DFT results

amorphous Na2Si2O5, reaction Na-O + H2O → Na-OH + H-O of one molecule with one Na-O bond, at one 2.48 Å bond picked for a low transition state, with the attacked Na bonded to 4 O, and the leaving O to 1 Si and 3 Na at angles of 96°, 120° and 121° to the bond, in the product; r2SCAN+rVV10 (remark: a learned potential made the glass; other bonds change too); net charge on the attacked Na by Bader partitioning 0.88 e; q_Bader(leaving O) -1.50 e; atoms-in-molecules (AIM) net charge of the molecule's oxygen -1.41 e; q_Bader(transferred H) 0.65 e